DFT results

Calculations on neutral Li_Na in trigonal NaLiTa2S4 in P-3m1 (72-atom supercell, elemental reference states) with r2SCAN meta-GGA yield a defect formation energy of -0.1 eV.
Calculations on neutral Pd_i in rhombohedral Ba8Pd3Cu in R-3m (24-atom supercell, elemental reference states) with r2SCAN+D3(BJ)-ATM+SOC (remark: doubtful: it includes the strain energy of another functional's geometry) yield a defect formation energy of -1.0 eV.
With HSE06 hybrid DFT, we obtain for neutral V_Mg (next to 4 Ag and 4 Mg) in cubic Mg2LaAg in F-43m (64-atom supercell, elemental reference states) (remark: doubtful: it includes the strain energy of another functional's geometry) a defect formation energy of 1.8 eV.
Calculations on neutral C_As in trigonal TiNbCAs in P-3m1 (32-atom supercell, elemental reference states) with optB88-vdW (remark: doubtful: it includes the strain energy of another functional's geometry) yield a defect formation energy of 2.2 eV.
With AM05, we obtain for neutral O_i in orthorhombic MnPt3O6 in Cmmm (30-atom supercell, elemental reference states) (remark: not the ground state; doubtful: it includes the strain energy of another functional's geometry) a defect formation energy of 2.1 eV.
Calculations on neutral Ta_Ir in orthorhombic TaIrSi in Pnma (24-atom supercell, elemental reference states) with MACE-MPA-0 (machine-learned potential) yield a defect formation energy of 1.7 eV.
Calculations on a neutral Ga vacancy in Mg3Ag7Ga2 in I4/mmm (24-atom cell, from the pure elements) with DFT (PBEsol) yield a defect formation energy of 1.2 eV.
Calculations on neutral V_In in tetragonal In2GaP2As in I-4m2 (30-atom supercell, elemental reference states) with PET-MAD-S 1.6 (machine-learned potential) yield a defect formation energy of 3.9 eV.